Computed values

[HSE06 hybrid DFT] alpha-Al2O3 (space group R-3c, #167), Mo dopant on an Al site (MoAl), charge -1, spin 1, about C3 symmetry, nucleus: O with 3 Al at 1.80 to 2.00 Å and 1 Mo at 2.12 Å, 2.12 Å from the atom with the most spin, mean of 3 alike: principal ¹⁷O hyperfine value (smallest in size) = 1.86 MHz, principal ¹⁷O hyperfine value (middle in size) = -2.15 MHz, principal ¹⁷O hyperfine value (largest in size) = 4.11 MHz, core-polarization part of the isotropic ¹⁷O hyperfine coupling = 1.00 MHz
[HSE06 hybrid DFT] m-HfO2, Ti–Zr complex (TiHf–ZrHf), charge +1, spin 1/2, about C1 symmetry, nucleus: O with 3 Hf at 2.15 to 2.24 Å and 1 Ti at 2.24 Å, 2.83 Å from the atom with the most spin: principal ¹⁷O hyperfine value (smallest in size) = -0.07 MHz, principal ¹⁷O hyperfine value (middle in size) = -0.12 MHz, principal ¹⁷O hyperfine value (largest in size) = -10.2 MHz, core-polarization part of the isotropic ¹⁷O hyperfine coupling = 2.58 MHz
[HSE06 hybrid DFT] monoclinic ZrO2 (space group P21/c), Ge on Zr's site next to La on Zr's site, charge 0, spin 1/2, about C1 symmetry, nucleus: O with 1 Ge at 1.87 Å, 1 O at 2.15 Å, 1 Zr at 2.17 Å and 1 La at 2.52 Å, 2.15 Å from the atom with the most spin (remark: a lower, rearranged state exists): principal ¹⁷O hyperfine value (smallest in size) = 3.47 MHz, principal ¹⁷O hyperfine value (middle in size) = 4.48 MHz, principal ¹⁷O hyperfine value (largest in size) = -197 MHz, core-polarization part of the isotropic ¹⁷O hyperfine coupling = 57.8 MHz
[HSE06 hybrid DFT] α-quartz SiO2 (space group P3221), Tc on Si's site, charge 0, spin 1/2, about C2 symmetry, nucleus: O with 1 Si at 1.62 Å and 1 Tc at 1.86 Å, 1.86 Å from the atom with the most spin, mean of 2 alike (remark: the ground state is unsure): principal ¹⁷O hyperfine value (smallest in size) = 2.76 MHz, principal ¹⁷O hyperfine value (middle in size) = 9.24 MHz, principal ¹⁷O hyperfine value (largest in size) = -26.2 MHz, core-polarization part of the isotropic ¹⁷O hyperfine coupling = 5.64 MHz
[HSE06 hybrid DFT] ordered Hf0.5Zr0.5O2 (space group Pc, #7), Al–Ta complex (AlZr–TaHf), polar orthorhombic phase, Hf and Zr in alternate (001) planes, charge +1, spin 1/2, about C1 symmetry, nucleus: O with 1 Ta at 2.04 Å and 2 Zr at 2.04 to 2.33 Å, 2.67 Å from the atom with the most spin (remark: a lower, rearranged state exists): principal ¹⁷O hyperfine value (smallest in size) = -0.52 MHz, principal ¹⁷O hyperfine value (middle in size) = -0.69 MHz, principal ¹⁷O hyperfine value (largest in size) = -26.6 MHz, core-polarization part of the isotropic ¹⁷O hyperfine coupling = 7.19 MHz
[HSE06 hybrid DFT] cassiterite (SnO2), W dopant on a Sn site (WSn), charge +1, spin 1/2, about D2h symmetry, nucleus: O with 3 Sn at 2.05 to 2.06 Å, 4.98 Å from the atom with the most spin, mean of 4 alike (remark: sensitive to the k-mesh; rough, as it's sensitive to the k-mesh): principal ¹⁷O hyperfine value (smallest in size) = -0.22 MHz, principal ¹⁷O hyperfine value (middle in size) = -0.27 MHz, principal ¹⁷O hyperfine value (largest in size) = -1.89 MHz, core-polarization part of the isotropic ¹⁷O hyperfine coupling = 0.36 MHz
[HSE06 hybrid DFT] bixbyite In2O3 (space group Ia-3, #206), Mg–Zn complex (MgIn–ZnIn), charge -1, spin 1/2, on the In site with 6 O at a mean 2.18 Å and the In site with 6 O at a mean 2.19 Å, about C1 symmetry, nucleus: O with 2 In at 2.17 to 2.26 Å and 1 Mg at 2.18 Å, with the most spin (remark: this charge is never the stable one): principal ¹⁷O hyperfine value (smallest in size) = 78.3 MHz, principal ¹⁷O hyperfine value (middle in size) = 80.1 MHz, principal ¹⁷O hyperfine value (largest in size) = -300 MHz, core-polarization part of the isotropic ¹⁷O hyperfine coupling = 109 MHz
[HSE06 hybrid DFT] zircon-type ZrSiO4, P–Y complex (PSi–YZr), charge +1, spin 1/2, about Cs symmetry, nucleus: O with 1 Si at 1.60 Å and 2 Zr at 2.15 to 2.30 Å, 2.67 Å from the atom with the most spin, mean of 2 alike: principal ¹⁷O hyperfine value (smallest in size) = 6.59 MHz, principal ¹⁷O hyperfine value (middle in size) = 6.83 MHz, principal ¹⁷O hyperfine value (largest in size) = -22.6 MHz, core-polarization part of the isotropic ¹⁷O hyperfine coupling = 8.05 MHz
[HSE06 hybrid DFT] quartz-type GeO2, Al–F complex (AlGe–FO), charge +1, spin 1/2, about C1 symmetry, nucleus: O with 1 Al at 1.69 Å and 1 Ge at 1.73 Å, 2.76 Å from the atom with the most spin (remark: HSE06, which gave the structure, may spread the hole too far): principal ¹⁷O hyperfine value (smallest in size) = 4.55 MHz, principal ¹⁷O hyperfine value (middle in size) = 4.66 MHz, principal ¹⁷O hyperfine value (largest in size) = -40.2 MHz, core-polarization part of the isotropic ¹⁷O hyperfine coupling = 12.5 MHz
[HSE06 hybrid DFT] MgO (space group Fm-3m), N on O's site next to N on O's site, charge +1, spin 1/2, about D2h symmetry, nucleus: O with 6 Mg at 1.95 to 2.14 Å, 3.16 Å from the atom with the most spin, mean of 4 alike (remark: this charge is never the stable one): principal ¹⁷O hyperfine value (smallest in size) = 0.41 MHz, principal ¹⁷O hyperfine value (middle in size) = 0.77 MHz, principal ¹⁷O hyperfine value (largest in size) = 0.86 MHz, core-polarization part of the isotropic ¹⁷O hyperfine coupling = -0.07 MHz
[HSE06 hybrid DFT] monoclinic Ga2O3, Mg–Ga complex (Mg_Ga–Ga_i), charge +1, spin 1/2, on the Ga site with 6 O at a mean 2.00 Å, about C1 symmetry, nucleus: O with 3 Ga at 1.85 to 1.97 Å, 2.94 Å from the atom with the most spin (remark: this charge is never the stable one): principal ¹⁷O hyperfine value (smallest in size) = -73.0 MHz, principal ¹⁷O hyperfine value (middle in size) = -73.2 MHz, principal ¹⁷O hyperfine value (largest in size) = -111 MHz, core-polarization part of the isotropic ¹⁷O hyperfine coupling = 9.05 MHz